Calculated properties

r2SCAN predicts that monoclinic Pd$_{10}$ZnIn (C2/m) has a ρ$_{calc}$ of 11.39 g/cc, a mean distance to the closest neighbouring atom of 2.738 Å, an a of 9.193 Å, a unit-cell parameter b of 8.320 Å, a c lattice constant of 4.817 Å and a β angle of the conventional unit cell of 99.94 °.
r2SCAN predicts that InAl4AsSb4 (R3m) (-1.5% uniaxial strain along [11-20]) (remark: without LO-TO splitting) has a highest Γ-point phonon frequency of 356 1/cm.
HSE06 predicts that rhombohedral Li$_4$Ge$_4$AsP$_3$ (R3m) has a m$_e$* of 0.30 m_0.
HSE06 gives trigonal MgCd$_3$S$_2$Te$_2$ (P3m1) a m$_e$* of 0.16 m_0.